Simulation summary

## bare ruthenium(10-10), reaction RuO4 → RuO3* + O*, 0.92 nm² supercell, gas pressure 10 Pa
transition-state theory on r²SCAN+rVV10 results
remark: this method missed its lab check on sticking probabilities; a higher saddle may lie on the way; other bonds change too; r2SCAN+rVV10's magnetism here may be an artefact
log10 of the back-reaction rate constant in s⁻¹ at 250 °C: 9.7

## (2×1)-O/Mo(110) with 1/2 ML of O at 3-fold sites, reaction Hf(NMe2)4 → C8H23HfN4* + H* (by C-H scission, on the surface's metal atoms; Hf(NMe2)4 = tetrakis(dimethylamido)hafnium) at a full inhibitor layer of butanethiol (bound by BuSH → C4H9S* + ½ H2; 5.0 per nm²), less one molecule per cell,, 1.82 nm² surface unit cell
optB88-vdW//r²SCAN+rVV10 results
remark: not checked against measurements; a product has no bond to the surface, and might desorb; the inhibitors move aside, over an unknown barrier; the reference layer relaxed to a lower form
reaction energy before product desorption, relative to the separated reactants: 0.21 eV

## disordered RuO2 layer on Ru(0001), with 3.8 OH per nm² (a model of ruthenium's native oxide), carrying the product of O-H* + Ru(tmm)(CO)3 → O-Ru(CO)3(tmm·H)*, reaction Ru(CO)3(tmm·H)* + H2 → RuH(CO)3* + tmm·H2, 1.57 nm² surface unit cell
optB88-vdW//r²SCAN+rVV10 results
remark: not checked against measurements; a higher saddle may lie on the way; its electronic state is in doubt; one patch of a glass that a learned potential made
TS energy relative to separated reactants: 1.10 eV

## hydroxylated hexagonal La2O3(0001) slab with a surface OH concentration of 10.0 nm⁻², reaction [C4H9S]* + MoCl5 → Cl* + [C4H9S]MoCl4 at a full inhibitor layer of butanethiol (bound by BuSH + OH* → C4H9S* + H2O; 5.8 per nm²), 1.20 nm² supercell, gas pressure 10 Pa
transition-state theory on HSE06-D3(BJ)//r²SCAN+rVV10 results
remark: not checked against measurements; a higher saddle may lie on the way; an unconfirmed saddle; the slab has a lower form; the surface has many forms, and lower ones may exist; with estimated vibrations
base-10 logarithm of the reactive sticking coefficient, 400 °C: -20.4

## Si0.5Ge0.5(100) carrying OH on the Si and H on the Ge of each dimer, alternately on either side of the row, reaction O-H* + Ru(tmm)(CO)3 → O-Ru(CO)3(tmm·H)* (Ru(tmm)(CO)3 = tricarbonyl(trimethylenemethane)ruthenium), 1.22 nm² surface unit cell
optB88-vdW//r²SCAN+rVV10 results
remark: r2SCAN+rVV10 missed its lab check on barriers; a lower path may exist; one random arrangement of the alloy; the saddle covers only part of the step; the saddle may be that of another motion
reaction barrier from the adsorbed state: 0.96 eV
TS energy relative to separated reactants: 0.23 eV

## OH-terminated amorphous Al2O3 (7.2 OH nm⁻²), reaction O-H* + MoO2(acac)2 → O-MoO2(acac)* + Hacac (MoO2(acac)2 = bis(acetylacetonato)dioxomolybdenum) at a full inhibitor layer of acetylacetone (enol) (bound by Hacac + OH* → C5H7O2* + H2O; 3.6 per nm²), less one molecule per cell,, 1.11 nm² supercell, gas pressure 10 Pa
transition-state theory on optB88-vdW//r²SCAN+rVV10 results
remark: not checked against measurements; crowded by its periodic images; from a constrained structure, not a true saddle; one patch of a glass that a learned potential made; the inhibitors move aside, over an unknown barrier; the slab has a lower form; the top may be a constrained point on the way into the layer; with estimated vibrations
Arrhenius activation energy of the surface reaction starting from the adsorbed state at 250 °C: 1.16 eV
log10(k/s⁻¹) from the adsorbed state at 250 °C: -1.2

## TiN(111), with a full layer of O in the places of the next N, and H on one O in three, reaction O-H* + Ru(cymene)(chd) → O-Ru(chd)(cymene·H)* (Ru(cymene)(chd) = (1,3-cyclohexadiene)(p-cymene)ruthenium), 0.93 nm² cell, gas at 10 Pa
transition-state theory on r²SCAN+rVV10 results
remark: this method missed its lab check on sticking probabilities; crowded by its periodic images; from a constrained structure, not a true saddle; the product can fall back, so it assumes a further step that takes 1 s; with estimated vibrations
log10(r_net / s⁻¹) per site at 150 °C, competing reactions neglected: -14.9
log10(r_net / s⁻¹) per site at 250 °C, competing reactions neglected: -14.4
log10(r_net / s⁻¹) per site at 350 °C, competing reactions neglected: -14.5
log10(r_net / s⁻¹) per site at 450 °C, competing reactions neglected: -14.6

## methylated amorphous SiO2 (a model of SiOCH), with 2.8 Si-CH3 and 1.4 OH per nm², reaction O-H* + Ru(tmm)(CO)3 → O-Ru(CO)3(tmm·H)* (Ru(tmm)(CO)3 = tricarbonyl(trimethylenemethane)ruthenium) at a full inhibitor layer of (tert-butyl)(dimethylamino)dimethylsilane (bound by SiMe2(tBu)(NMe2) + H* → SiC6H15* + C2H7N; 0.7 per nm²), 1.45 nm² cell
r²SCAN+rVV10 results
remark: one patch of a glass that a learned potential made; the slab may have a lower form
H–C distance between the reacting atoms in the transition state: 1.51 angstrom
Ru–O distance between the reacting atoms in the transition state: 2.21 angstrom
O–H distance between the reacting atoms in the transition state: 1.13 angstrom
Ru–C distance between the reacting atoms in the transition state: 3.34 angstrom

## bare copper(111), tricarbonyl(trimethylenemethane)ruthenium adsorbed on a full inhibitor layer of (dimethylamino)dimethyl(octyl)silane (bound by SiMe2(nOct)(NMe2) → SiC12H28N* + ½ H2; 1.3 per nm²), 1.48 nm² supercell, gas pressure 10 Pa
transition-state theory on rev-vdW-DF2//r²SCAN+rVV10 results
remark: not checked against measurements; with estimated vibrations
log10(equilibrium coverage) of the molecularly adsorbed species at 250 °C, as a fraction of sites and with reactions neglected: -9.6

## amorphous Si3N4 with surface densities of 4.3 NH2 and 4.3 NH per nm², reaction [C8H17O3P]H* + HfCp(NMe2)3 → [C8H17O3P]Hf(C5H5)(NMe2)2* + HNMe2 (HfCp(NMe2)3 = (cyclopentadienyl)tris(dimethylamido)hafnium) at a full inhibitor layer of octylphosphonic acid (bound by OctPO3H2 + NH2* → PC8H18O3* + NH3; 4.3 per nm²), less one molecule per cell,, 1.16 nm² surface unit cell
rev-vdW-DF2//r²SCAN+rVV10 results
remark: not checked against measurements; its edge-sharing tetrahedra may be unusually reactive; one patch of a glass that a learned potential made; the reference layer relaxed to a lower form; the slab has a lower form
TS energy relative to separated reactants: 1.22 eV
reaction barrier from the adsorbed state: 1.85 eV
reaction energy before product desorption, relative to the separated reactants: -0.37 eV
ΔEr for non-interacting reactants going to non-interacting products: 0.40 eV

## bare Ru(0001) versus chlorinated monoclinic HfO2(-111), with 2.3 terminal Cl and 6.9 bridging Cl per nm², initial uptake of tricarbonyl(trimethylenemethane)ruthenium with no inhibitor, precursor supplied at 10 Pa
transition-state theory on r²SCAN+rVV10 (no better than guessing on published processes) results
remark: this method missed its lab check on sticking probabilities; first steps on ideal surfaces, not a film's selectivity; this approach missed its lab check on selectivity; uptake on Ru(0001) may be too high
decadic logarithm of the precursor uptake rate on Ru(0001) divided by that on chlorinated HfO2 at 150 °C: 20.4
decadic logarithm of the precursor uptake rate on Ru(0001) divided by that on chlorinated HfO2 at 250 °C: 17.1
decadic logarithm of the precursor uptake rate on Ru(0001) divided by that on chlorinated HfO2 at 350 °C: 14.8

## amorphous WO3 surface bearing 4.1 OH groups per square nanometer, a model of the native oxide on W metal, H2O adsorbed on a full inhibitor layer of trimethoxy(propyl)silane (bound by Si(nPr)(OMe)3 + H* → SiC5H13O2* + CH4O; 2.0 per nm²), 1.46 nm² surface unit cell
transition-state theory on ωB97M-V//r²SCAN+rVV10 results
remark: r2SCAN+rVV10 missed its lab check on layers' densities and losses; one patch of a glass that a learned potential made
activation energy of non-dissociative desorption at 250 °C (Arrhenius): 0.20 eV
log10 k_des (k_des in s⁻¹) for desorption of the intact molecule at 150 °C: 12.4
log10 k_des (k_des in s⁻¹) for desorption of the intact molecule at 250 °C: 12.9

## OH-terminated amorphous HfO2 (6.7 OH nm⁻²), reaction [C2H3O2]* + HfCp(OMe)3 → OMe* + [C2H3O2]Hf(C5H5)(OMe)2* (HfCp(OMe)3 = (cyclopentadienyl)trimethoxohafnium) at a full inhibitor layer of acetic acid (bound by AcOH + OH* → C2H3O2* + H2O; 6.7 per nm²), less one molecule per cell,, 1.19 nm² supercell, gas pressure 10 Pa
transition-state theory on r²SCAN+rVV10 results
remark: not checked against measurements; a higher saddle may lie on the way; an unconfirmed saddle; one patch of a glass that a learned potential made; with estimated vibrations
lg(A/s⁻¹) for the forward reaction of the adsorbed reactant, T = 250 °C: 7.0
log10(k/s⁻¹) from the adsorbed state at 250 °C: -4.4

## adsorbate-free TiN(100) versus a-Si3N4 with coverages of 4.3 NH2 nm⁻² and 4.3 NH nm⁻², initial uptake of tris(acetylacetonato)rhodium with no inhibitor, precursor supplied at 10 Pa
transition-state theory on rev-vdW-DF2//r²SCAN+rVV10 (no better than guessing on published processes) results
remark: this method missed its lab check on sticking probabilities; first steps on ideal surfaces, not a film's selectivity; one patch of a glass that a learned potential made; the slab has a lower form; this approach missed its lab check on selectivity; uptake on Si3N4 may be too low; uptake on TiN(100) may be too high
orders of magnitude in uptake-rate ratio, TiN(100) over Si3N4, at 150 °C: 15.8
orders of magnitude in uptake-rate ratio, TiN(100) over Si3N4, at 250 °C: 14.1
orders of magnitude in uptake-rate ratio, TiN(100) over Si3N4, at 350 °C: 13.0

## H-passivated Si(110) with a single H bonded to every outermost Si atom, reaction Si-H* + Ru(tmm)(CO)3 → Si-Ru(CO)3(tmm·H)* (Ru(tmm)(CO)3 = tricarbonyl(trimethylenemethane)ruthenium), 1.25 nm² surface unit cell
r²SCAN+rVV10 results
remark: this method missed its lab check on barriers; from a constrained structure, not a true saddle
reaction barrier from the adsorbed state: 1.67 eV
TS energy relative to separated reactants: 1.29 eV

## bare tungsten(110), reaction C2H5S* → C2H4 + SH* at a full inhibitor layer of diethyl disulfide (bound by Et2S2 → 2 C2H5S*; 2.7 per nm²), 1.48 nm² surface unit cell
transition-state theory on rev-vdW-DF2//r²SCAN+rVV10 results
remark: r2SCAN+rVV10 missed its lab check on layers' densities and losses; with estimated vibrations
250 °C rate constant in the forward direction, as log10(k/s⁻¹): 0.8

## wurtzite-structure (B4) CoO(0001) with 5.7 bridging OH per nm², standing in for the native oxide of cobalt, reaction Hf(NO3)4 → Hf(NO3)3* + NO3*, 1.40 nm² supercell, gas pressure 10 Pa
transition-state theory on optB88-vdW//r²SCAN+rVV10 results
remark: r2SCAN+rVV10 missed its lab check on sticking probabilities; a lower path may exist; this method nearly closes the oxide's gap
log10 of the back-reaction rate constant in s⁻¹ at 250 °C: 0.7

## MoOF4-reacted amorphous MoO3 (4.1 OH/nm², molybdenum native-oxide model), i.e. after O-H* + MoOF4 → O-MoOF3* + HF, reaction MoOF3* + H2 → MoHOF2* + HF, 1.46 nm² supercell, gas pressure 10 Pa
transition-state theory on HSE06-D3(BJ)//r²SCAN+rVV10 results
remark: not checked against measurements; from a constrained structure, not a true saddle; one patch of a glass that a learned potential made; the precursor's own reaction is doubtful; with estimated vibrations
log10(r_net / s⁻¹) per site at 150 °C, competing reactions neglected: -14.1
log10(r_net / s⁻¹) per site at 250 °C, competing reactions neglected: -10.7
log10(r_net / s⁻¹) per site at 350 °C, competing reactions neglected: -8.3
log10(r_net / s⁻¹) per site at 450 °C, competing reactions neglected: -6.6

## clean (100)-oriented TiC surface, reaction Hf(NEtMe)4 → Hf(NEtMe)3* + NEtMe* (Hf(NEtMe)4 = tetrakis(ethylmethylamido)hafnium), 1.21 nm² surface unit cell
r²SCAN+rVV10 results
remark: this method missed its lab check on barriers; a higher saddle may lie on the way; crowded by its periodic images
reaction barrier from the adsorbed state: 1.02 eV
TS energy relative to separated reactants: -1.42 eV

## Cu2O(100) with 5.6 bridging OH per nm² (a model of copper's native oxide), carrying the product of O-H* + Mo(NtBu)2(NMe2)2 → O-Mo(NtBu)2(NMe2)* + HNMe2, reaction Mo(NtBu)2(NMe2)* + H2 → MoH(NtBu)(NHtBu)(NMe2)*, 1.43 nm² surface unit cell
r²SCAN+rVV10 results
lower limit of the transition-state imaginary frequency: 670 cm⁻¹

## bare Co(0001), reaction MoCl5 → MoCl5* (between the inhibitors) at a full inhibitor layer of butylphosphonic acid (bound by BuPO3H2 → PC4H10O3* + ½ H2; 5.4 per nm²), less one molecule per cell,, 1.47 nm² cell
rev-vdW-DF2//r²SCAN+rVV10 results
remark: not checked against measurements; the adsorbed precursor is ionized, so this holds only at about one per cell; the inhibitors move aside, over an unknown barrier; the top may be a constrained point on the way into the layer
reaction barrier from the adsorbed state: 1.46 eV

## bare iridium(111), reaction MoCl5 → MoCl4* + Cl* at a full inhibitor layer of aniline (bound by aniline → aniline*; 1.3 per nm²), less one molecule per cell,, 1.59 nm² supercell, gas pressure 10 Pa
transition-state theory on rev-vdW-DF2//r²SCAN+rVV10 results
remark: not checked against measurements; with estimated vibrations
Arrhenius activation energy of the surface reaction starting from the adsorbed state at 400 °C: 0.39 eV
log10(k/s⁻¹) from the adsorbed state at 400 °C: 10.3
log10 of the back-reaction rate constant in s⁻¹ at 400 °C: 10.3
log10(r_fwd / s⁻¹) per site at 400 °C, reverse reaction neglected: 4.1